Computed values

Crystal  Space group  System  Theory  Remark  Result
Al3Hf  I4/mmm, No. 139  vacant hafnium site, Strukturbericht D0_22  r2SCAN + dilute-defect thermodynamics with r2SCAN vibrations  this method missed its lab check on diffusion in compounds  log10 of the equilibrium concentration per lattice site at 400 °C (stoichiometric crystal) -15.5; log10 of the equilibrium concentration per lattice site at 400 °C (0.2 at.% excess Al) -5.7; log10 of the equilibrium concentration per lattice site at 400 °C (0.2 at.% excess Hf) -19.5
regular Si-Si bond near the SiO2/Si0.5Ge0.5(001) interface with Si0.5Ge0.5 strained to Si  -  1.6 Å into the Si0.5Ge0.5 from interface 1, at a site bonded to 1 Ge + 1 O + 2 Si  HSE06 hybrid DFT  one site in one model; one charge is only metastable; this method missed its lab check; includes rebonding  vertical level above valence band of Si0.5Ge0.5 (charge +1 to 0) 0.18 eV; relaxation energy after the vertical transition (charge +1 to 0) 1.57 eV; mass-weighted displacement ΔQ between the charge states (+1/0) 11.0 amu^½ Å
β-Si3N4(0001) surface with 6.0 NH2 and 6.0 NH groups per nm²  -  surface N atom (bonded to 2 Si, and to Si of the adsorbate; 1.3 Å below the adsorbate-free surface's top heavy atom) beside the adsorbed product of the step N-H* + N-SiH(NMe2)2* → (N)2SiH(NMe2)* + HNMe2 (earlier: SiH(NMe2)3 binds at N-H and loses NMe2 as HNMe2), 0.67 nm⁻² coverage  r2SCAN+rVV10  the product may have lower forms  shortest bond length N-Si 1.74 Å; longest bond length N-Si 1.75 Å; bond length N-Si (to the adsorbate) 1.78 Å
amorphous indium-gallium oxide (1:1 In:Ga)  -  O atom (bonded to 2 In and 2 Ga; 2.51 Å from the defect) at an O vacancy holding one H (charge -1; as H on metal; the missing O was bonded to 3 In and 1 Ga; nearest metals In at 2.0 Å, Ga at 2.1 Å, In at 2.2 Å, In at 2.4 Å and Ga at 3.2 Å)  r2SCAN meta-GGA  not checked against measurements; a learned potential made the glass; it may ionize in a larger cell; metals trap two of the electrons, and in HSE06 such forms are almost never as stable as charge +1; without the cell's charged background, about 0.2 eV higher per unit of positive charge; with the core hole its sign may differ  initial-state O 1s binding-energy shift (relative to its element's mean in the defect-free film) 0.49 eV; initial-state O 1s binding-energy shift (relative to the same atom without the defect) -0.14 eV
polar orthorhombic HfO2 (space group 29) with cation-site Gd at 6.25% and compensating O vacancies on 1.56% of the O sublattice  -  (001)-oriented film, ε = -1% (biaxial), one Hf30Gd2O63 special quasirandom structure, monodomain, x1 along the long cell axis, x3 along P referenced to fluorite  DFT (PBEsol)  not checked against measurements  piezoelectric constant e33 -1.07 C/m²; piezoelectric constant e31 -0.98 C/m²; piezoelectric constant e32 -1.37 C/m²; piezoelectric constant e15 -0.08 C/m²; piezoelectric constant e24 0.72 C/m²
amorphous SiO2 with 4.1 OH/nm²  -  acetic acid adsorbed, A = 1.45 nm² per cell  HSE06-D3(BJ)//r2SCAN+rVV10  not checked against measurements; one patch of a glass that a learned potential made; the slab has a lower form  molecular adsorption energy (negative if bound) -1.12 eV
Cl atom loss from gaseous MoCl3I to form MoCl2I  -  -  PBE0-D3(BJ)//ωB97X-D3(BJ)  not checked against measurements  bond dissociation energy at 0 K 3.48 eV
amorphous gallium-zinc oxide (1:2 Ga:Zn)  -  Zn atom (bonded to 4 O; 3.34 Å from the defect) at interstitial H (charge -1; as a hydroxyl; nearest metals Ga at 2.3 Å, Zn at 2.4 Å, Ga at 2.7 Å, Ga at 2.8 Å and Zn at 2.9 Å)  r2SCAN meta-GGA  such values missed their lab check; a learned potential made the glass; metals trap two of the electrons, and in HSE06 such forms are almost never as stable as charge +1  quadrupole coupling C_Q of ⁶⁷Zn -34.9 MHz; field-gradient asymmetry η 0.54
reaction Rh(cod)(Cp)* + O* → Rh(cod)* + cyclo[CH(O)CHCHCHCH]* on Rh(111) precovered with 7.6 O per nm²  -  1.57 nm² cell, cod: 1,5-cyclooctadiene  harmonic transition-state theory on RPBE//rev-vdW-DF2  the layer rearranges into a higher form than its reference, and a lower one may exist; the barrier may be too high, as the path starts above the reactants' lowest state; the search may have missed a lower arrangement of the layer; the barrier may be too low, as DFT didn't follow the whole path; the path may rise further; only an estimate, as no saddle converged; may be too fast, as any rise to the separated fragments isn't counted  log10 of the forward rate constant in s⁻¹ (200 °C, per site at unit coverages) -20.8; log10 of the forward rate constant in s⁻¹ (300 °C, per site at unit coverages) -15.2; log10 of the forward rate constant in s⁻¹ (400 °C, per site at unit coverages) -11.2
Ge dangling bond backed by two Si and one Ge near the interface of SiO2 on relaxed Si0.75Ge0.25(001)  -  0.9 Å into the Si0.75Ge0.25 from interface 1, total charge +1, reaction: Ge-H + H in a bond of the channel → bare Ge + H2  HSE06 hybrid DFT  one path at one site in one model; this method missed its lab check  forward barrier 1.11 eV; reverse barrier 0.42 eV; reaction energy (final less initial state) 0.69 eV
[Fe(NH3)(H2O)5]2+ cation in aqueous media  -  OC-6 geometry, quintet  ωB97M-V/SMD//B3LYP-D4 with no outer waters  -  HOMO energy -8.852 eV; LUMO energy (may be a diffuse state) 0.347 eV; continuum solvation energy -866.8 kJ/mol; dipole moment (about the center of mass) 2.15 D
HfZrO4  Pc  Ag on Hf's site, polar orthorhombic phase, Hf and Zr in alternate (001) planes, charge -3, atom: Hf with 7 O at 1.95 to 2.27 Å, 3.7 Å from the defect  r2SCAN ΔSCF  such values missed their lab check, which had only other elements; the frozen core may make Hf's shifts 10 to 20% too large  core-level Hf 4f binding-energy shift (relative to the perfect crystal) -0.66 eV; initial-state part of the Hf 4f shift (relative to the perfect crystal) -0.59 eV; final-state (screening) part of the Hf 4f shift (relative to the perfect crystal) -0.07 eV
Mo5Si3  I4/mcm, No. 140  vacant molybdenum site  DFT (PBEsol)  the same calculation in r2SCAN missed its lab check on diffusion in compounds; a lower path may exist  migration barrier (in the basal plane) 4.57 eV; activation energy of diffusion, formation plus migration (in the basal plane, stoichiometric crystal at 300 °C) 5.73 eV
O-vacancy defect near the interface of an amorphous Al2O3 film on amorphous InGaZnO4  -  0.4 Å into the amorphous Al2O3 from interface 2, total charge +1, reaction: H in the O vacancy → the vacancy + H on a nearby anion  HISS  one path at one site in one model; not checked against measurements  forward barrier 1.62 eV
freestanding (101)-oriented tetragonal HfO2 (P42/nmc) thin film with a thickness of 6 cation layers  -  2 Y on Hf sites and 1 O vacancy per 45 Å² cell, dopants in the innermost layers, clean surfaces, indices of the 3.6 × 3.6 × 5.2 Å bulk cell  r2SCAN+rVV10  not checked against measurements; the doped film is only metastable; the k-mesh can miss a band edge  ionisation energy (face with the higher vacuum level) 7.16 eV; ionisation energy (face with the lower vacuum level) 6.75 eV; electron affinity (face with the higher vacuum level) 2.77 eV; electron affinity (face with the lower vacuum level) 2.35 eV; calculated band gap (counting any surface states) 4.39 eV
gaseous ZnHPh⁻  -  doublet, anion of: hydrido(phenyl)zinc  ωB97X-D3(BJ)  the ion is at best metastable  Zn-H distance (center to ligand) 1.630 Å; Zn-C distance (center to ligand) 2.041 Å; C-Zn-H angle 125 degrees
amorphous indium-zinc oxide (5:1 In:Zn)  -  O atom (bonded to 3 In; 2.32 Å from the defect) at an O vacancy (charge +2; the missing O was bonded to 4 In; nearest metals In at 2.1 Å, In at 2.2 Å, In at 2.4 Å, In at 2.8 Å and In at 3.6 Å)  HSE06 on r2SCAN geometries  such values missed their lab check; a learned potential made the glass  quadrupole coupling C_Q of ¹⁷O 6.05 MHz
the gas-phase dissociative ionization e⁻ + Ni(CO)3(SMe2) → Ni(CO)3⁺ + Me2S + 2 e⁻  -  -  B2GP-PLYP-D3(BJ)//ωB97X-D3(BJ)  not checked against measurements; the double hybrid and the other functionals disagree  thermochemical threshold energy at 0 K 10.89 eV
the reaction CH3CH(CH3)O* → CH3C(CH3)O* + H* on Si-terminated C54-TiSi2(111)  -  -  r2SCAN+rVV10//rev-vdW-DF2  not checked against measurements  reaction energy (each species adsorbed separately) 0.51 eV
reaction AlCpCl2* → AlCpCl* + Cl* on Al-terminated RuAl(100)  -  -  rev-vdW-DF2  this method puts whole depositions too far uphill  reaction energy (each species adsorbed separately) 0.45 eV
Si(001)-2×1 with all other surface sites capped by H  -  band of the scissor of SiH2 bonded to Ge and Si (one mode per cell) at the reacting site after the step Si2H6(g) → Si2H5* + H* (at the two atoms of one dimer (bare Si and bare Ge)), in-plane cell area of 2.4 nm²  r2SCAN+rVV10  the product may have lower forms  harmonic wavenumber 918 cm-1; harmonic wavenumber with D in place of H 664 cm-1
peroxo defect of charge +2 arising from hole self-trapping in noncrystalline In-Ga oxide (In:Ga molar ratio 2:1)  -  on atoms within a few Å of an O site at the VBM, initially bonded to Ga (1.81 Å), In (2.08 Å) and In (2.14 Å)  HSE06 hybrid DFT  a learned potential made the glass; not checked against measurements, and a related check on crystals missed; one site in one model  transition level below conduction band (+2/0) 1.13 eV; transition level above valence band (+2/0) 1.25 eV
gas-phase dissociative electron attachment e⁻ + SiCl3(StBu) → SiCl3⁻ + StBu  -  -  ωB97M-V//ωB97X-D3(BJ)  not checked against measurements  thermochemical threshold energy at 0 K 0.77 eV
organosilicate glass (SiCOH) with CH3/Si = 2/3 (Si27C18O45H54 model)  -  reaction Si-O + HCl → Si-Cl + H-O of one molecule with one Si-O bond, for the bond with the lowest-energy transition state found  r2SCAN+rVV10  barely checked against measurements; the glass is a bond-switching model; probably about 0.2 eV too low, to judge by coupled cluster on molecules  activation barrier (from the molecule's lowest state beside the bond) 0.98 eV
tetragonal (P42/nmc) ZrO2 doped with 18.8 at.% Ti (cation basis)  -  zero stress, one Zr26Ti6O64 special quasirandom structure (SQS)  DFT (PBEsol)  the same calculation in r2SCAN+rVV10 missed its lab check; the tetragonal cell is distorted, and is tetragonal only on average  energy relative to the polar Pca21 phase 0.3 meV per formula unit
bare Ru(0001)  -  reaction BuCCH → C6H9* + H* (by C-H scission; BuCCH = 1-hexyne), 1.01 nm² cell  r2SCAN+rVV10  not checked against measurements  reaction energy (from the separated reactants to the adsorbed products) -3.86 eV
(20-21)[1-210] STGB in hcp Zr  -  -  r2SCAN meta-GGA  not checked against measurements; r2SCAN puts another bulk phase lower  work of separation to the crystal's plain, relaxed faces 3.12 J/m²
OsSi  Pm-3m  randomly placed Os atoms on Si sites, 6.1 per 100 lattice sites, or 12% of the Si sites  DFT (PBEsol)  -  density 15.2 g/cm³; volume change from the perfect crystal with as many sites (uncertain by 0.5 points or more) 2.6 %
2H-WSe2  -  hydrogen interstitial adjacent to a hydrogen interstitial, 2H polytype, at the measured lattice, charge 0, Ci but nearly C2h symmetry, atom: one of the defect's two H, with 1 H as neighbours  r2SCAN meta-GGA  -  on-site force constant (stiffest axis, with all other atoms held) 32.7 eV/Å²; on-site force constant (middle axis, with all other atoms held) 1.20 eV/Å²; on-site force constant (softest axis, with all other atoms held) 0.73 eV/Å²; harmonic zero-point energy with H less that with D 58 meV
the gas-phase protolysis MoO2Br2 + N2H4 → MoO2(NH2NH)Br + HBr  -  -  r2SCAN-D4//ωB97X-D3(BJ)  the same calculation in ωB97M-V missed its lab check on activation energies  transition-state enthalpy at 298 K (relative to the separated reactants, singlet path, step 2 of 2) -14.3 kJ/mol
perovskite cell of 8 SrZrO3 units with 2 of its strontium atoms replaced by barium  -  single SQS realization, relaxed to zero stress then held at constant strain, P21/m symmetry, a ≤ b ≤ c in the pseudocubic frame, monodomain state at 0 K  DFT (PBEsol)  not checked against measurements  permittivity between fields of ±1 MV/cm (along b) 44.1; polarization induced by 1 MV/cm (along b) 3.82 μC/cm²; energy density stored at 1 MV/cm (along b) 1.92 J/cm³
a (001) superlattice of rock-salt MgO and BeO  -  5 and 1 cation planes in turn, stress-free, space group P21  r2SCAN+rVV10  not checked against measurements; functionals give different space groups  share of O in the valence band edge 0.97; share of O in the conduction band edge 0.49; share of Mg in the conduction band edge 0.37; share of Be in the conduction band edge 0.14